We ran TASK on phosphorus incorporated on the sulfur sublattice (site 3 of 4) in Mg$_3$Zn$_3$S$_4$Se$_2$ [P3m1] (25% P-doped) and found that its computed widest gap near the Fermi level is 2.886 eV and its computed gap between filled and empty levels is 0.000 eV.